First-principles data

WMoO6, sheet by HSE06 (remark: doubtful) -> electron affinity (EA) 7.95 eV
MgZnO2 (Pmc21), -2% strain applied along the [100] axis by PBEsol -> a-axis length 3.205 Å, length of lattice vector b 5.654 Å, lattice parameter c 5.192 Å, D_calc 4.296 g/cc, nearest-neighbor distance averaged over all atoms 1.963 Å, shortest O–X distance (X in the first shell) 1.957 Å
ZrTa (Cmmm) by PBE -> D(E) averaged from about 0.2 eV below to about 0.2 eV above EF 1.614 states/eV per atom, ⟨vF⟩ 4.404 10⁵ m/s
Pd4Pt2Si3 (Amm2) by r2SCAN+rVV10 (remark: doubtful: it includes the strain energy of another functional's geometry) -> ΔEf -0.73 eV atom⁻¹